Computed values

Cs2TiF6 (cesium titanium fluoride) (Fm-3m), substitutional vanadium impurity at the Ti site, 1 in 4
functional: LDA
remark: doubtful: it includes the strain energy of another functional's geometry
energy of substitution: 3.02 eV

LiSnAs (lithium tin arsenide) (R-3m), (10-11) facet, 10.8 Å film
functional: PBEsol
calculated min. direct gap: 0.534 eV

intermetallic RuPdGaAl (Pmmm), neutral Ru-on-Pd antisite (Ru_Pd), 32-atom cell
functional: PBEsol
density of states within about 0.4 eV of the Fermi energy: 0.227 states/eV per atom

Au3Ag4 (Immm)
functional: MACE-MPA-0 (machine-learned potential)
volume: 18.0 A^3/atom